Computed values

formula & system & functional & remark & ¹⁷O NMR quadrupolar coupling parameter C_Q [MHz] \\
\hline
amorphous multicomponent oxide with In, Ga and Zn cations in a mole ratio of 1:4:1 & O atom (bonded to 1 In, 2 Ga and 1 Zn; 3.23 Å from the defect) at an O vacancy holding one H (charge +1; as H on metal; the missing O was bonded to 3 Ga; nearest metals Ga at 1.7 Å, Ga at 1.9 Å, Ga at 2.4 Å, Ga at 3.6 Å and Ga at 3.8 Å) & HSE06 on r2SCAN geometries & such values missed their lab check; a learned potential made the glass & 2.95 \\
amorphous multicomponent oxide with In, Ga and Zn cations in a mole ratio of 3:2:1 & O atom (bonded to 2 In and 2 Ga; 3.83 Å from the defect) at an O vacancy (charge +2; the missing O was bonded to 1 In and 2 Ga; nearest metals In at 2.2 Å, Ga at 2.4 Å, Ga at 3.2 Å, In at 3.7 Å and Ga at 3.8 Å) & HSE06 on r2SCAN geometries & such values missed their lab check; a learned potential made the glass & 3.31 \\
Ga-Zn-O in the amorphous phase (Ga:Zn at. ratio 2:1) & O atom (bonded to 1 Ga and 2 Zn; 3.52 Å from the defect) at interstitial H (charge -1; as a hydroxyl; nearest metals Ga at 2.4 Å, Zn at 2.7 Å, Ga at 2.8 Å, Ga at 3.0 Å and Ga at 3.0 Å) & HSE06 on r2SCAN geometries & such values missed their lab check; a learned potential made the glass; metals trap two of the electrons & 4.96 \\
In-Zn-O in the amorphous phase (In:Zn at. ratio 2:1) & O atom (bonded to 3 In and 1 Zn at 2.11 to 2.27 Å), quenched sample no. 5, free of defects & HSE06 on r2SCAN geometries & such values missed their lab check; a learned potential made the glass & 3.61 \\